Crystal; Space group; System; Functional; Remark; Result
TiV2; I4/mmm; -; GGA-PBEsol; -; K0 157 GPa
BrIn4S5; -; isolated sheet, middle impurity pair; TM; doubtful: it includes the strain energy of another functional's geometry; defect pairing energy (negative when pairing is favourable) 0.027 eV
IrNi; I41/amd; -; GGA-PBEsol; -; theoretical band gap 0.00 eV
Li3NaO4; C2/m; -; GW (G0W0@r2SCAN); -; theoretical band gap 5.63 eV
BaMgAuZn; R3m; -; HSE; -; theoretical band gap 0.00 eV
scheelite-type IO4Rb (001); -; 12.9 Å thick film; HSEsol; -; ionization potential (IP) 9.01 eV
Ag2Pd5Zr (100); I4/mmm; 4.0 Å thick film; EV93; -; work function Φ 3.95 eV
MoS3TeW; Cm; -; r2SCAN+D3(BJ); -; theoretical direct band gap 1.387 eV
Mg2PdSn2; I41/amd; (101) surface, 9.1 Å film; HSE; -; theoretical band gap 0.00 eV
TaNb6Pd; I4/mmm; neutral Nb-on-Pd antisite, 32-atom cell, from the pure elements; BEEF-vdW; doubtful: it includes the strain energy of another functional's geometry; E_form 0.11 eV
D019 Fe3Sn; -; In substituting for Fe (In_Fe), 1 out of 18; r²SCAN; -; "electronic density of states near the Fermi level (within about 0.4 eV) 0.530 states/eV per atom; spin polarization ratio near the Fermi energy -37.69 %; total spin moment ms of the cell 45.75 Bohr magnetons; maximum site-projected spin moment 2.848 Bohr magnetons"
NiAs-type AlAs; -; -; r²SCAN; -; "a-axis length 3.760 angstrom; c-axis lattice parameter 5.902 angstrom"
Co2MoSi3; R3m; Ge substituting for Si (site 1 of 3), 1 in 12; mBEEF; doubtful: it includes the strain energy of another functional's geometry; energy of substitution 0.32 eV
CaCrLa2O6; R-3; W substituting for Cr (W_Cr), 1 out of 4; GGA-PBEsol; -; "electronic density of states near the Fermi level (within about 0.4 eV) 0.269 states/eV per atom; spin polarization ratio near the Fermi energy 99.94 %; total spin moment ms of the cell 8 Bohr magnetons; maximum site-projected spin moment 2.181 Bohr magnetons"
CaGa6Ni; P4/mmm; -; HSEsol; doubtful: the average over energy may be far from the value at the Fermi level itself, and can even change the other way; electronic density of states near the Fermi level (within about 0.4 eV) 0.228 states/eV per atom
Pt3S2Se6Zr; P3m1; -; MS1; -; electronic density of states near the Fermi level (within about 0.4 eV) 0.123 states/eV per atom